DFT results

crystal, space group, case, theory, remark, result
ScAl, "Pm-3m, No. 221", Sc-site K, RPBE on r2SCAN geometries, not checked against measurements; may not be converged with the cell's size, heat of solution of potassium (references: bulk K and bulk Sc) 3.06 eV
RhAl, Pm-3m, "Na on Rh's site, rich limits set by the pure elements or spontaneous vacancies, ignoring other compounds", optB86b-vdW on r2SCAN geometries, not checked against measurements, dissolution energy of Na from bulk Na (Rh-rich) 3.52 eV; dissolution energy of Na from bulk Na (Al-rich) 1.79 eV